Calculated properties

According to vdW-DF2, AlCl3 adsorbed on bare TaC(100) (coverage 0.78 per nm², intact) has a shortest bond length between an Al atom of the adsorbate and an C atom of the surface of 2.00 Å.